First-principles data

compound; symmetry; system; theory; near-Fermi-level density of states (DOS, window half-width ≈ 0.4 eV) [states/eV per atom]; energy difference ΔE with respect to the unstrained lattice [meV per atom]; mean in-plane normal stress in the tension-positive convention [GPa]
HfZr5Rh4Cu2; I4mm; +4.5% biaxial strain in the (110) plane; r2SCAN+SOC; 0.836; 23.13; 4.947